DFT results

CdSnZn2Te4 (space group I-4, no. 82), -0.75% equibiaxial strain in (001)
functional: HSE06
volume: 34 Å³ per atom

Ag9Al5In (space group R3, no. 146)
functional: PET-OMAD-S (machine-learned potential)
volume: 18 Å³ per atom

K2CeAg2S4 (space group C2/m, no. 12), -3% [001] uniaxial strain
functional: r2SCAN
volume: 24 Å³ per atom

KRb3I4 (space group Cmmm, no. 65)
functional: PBEsol
volume: 47 Å³ per atom

FeCo2Sn (space group P4/mmm, no. 123)
functional: LDA
remark: doubtful: it relaxed to a cell whose proportions differ from the given one's by over 8%
volume: 12 Å³ per atom

Pb2SnCd2Se5 (space group I4mm, no. 107)
functional: N12
volume: 26 Å³ per atom

dinickel germanide (space group P63/mmc, no. 194)
functional: PET-OMat-S (machine-learned potential)
volume: 12 Å³ per atom

ZrNbSi2Bi2 (space group P4mm, no. 99)
functional: mBEEF
volume: 20 Å³ per atom